Computed values

rVV10 run on HfZrSe3Te in #6, neutral selenium-on-tellurium antisite defect (next to 1 Hf and 2 Zr), 24 atoms per supercell, pure elements as reference finished: formation energy = -0.71 eV
PET-OMAD-S (machine-learned potential) run on gold copper aluminum sulfide (AuCu2AlS4) in #121, neutral sulfur-on-gold antisite defect, 32 atoms per supercell, pure elements as reference finished: formation energy = 1.01 eV
PBEsol run on tantalum aluminum carbide (TaAl2C2) in #194, neutral carbon vacancy, 40 atoms per supercell, pure elements as reference finished: formation energy = 1.00 eV
PBEsol run on rubidium lithium tungsten oxide (RbLiWO4) in #82, neutral lithium vacancy, 28 atoms per supercell, pure elements as reference finished: formation energy = 5.68 eV
LDA run on HgGa4As4S in #8, neutral arsenic vacancy (site 4 of 4), 30 atoms per supercell, pure elements as reference (remark: doubtful: it includes the strain energy of another functional's geometry) finished: formation energy = 3.47 eV
LDA run on intermetallic ZrZn3 in #194, neutral zinc-on-zirconium antisite defect, Zn-rich case, periodic cell with 24 atoms (remark: doubtful: it includes the strain energy of another functional's geometry) finished: formation energy = 1.10 eV
r²SCAN run on intermetallic Ti4Nb3 in #11, neutral titanium vacancy (site 1 of 4), Nb-rich case, periodic cell with 28 atoms finished: formation energy = 1.91 eV
HSE06 run on Al2S3 in R-3, neutral S vacancy, 70-atom cell, Al-rich (remark: doubtful: it includes the strain energy of another functional's geometry) finished: formation energy = 2.12 eV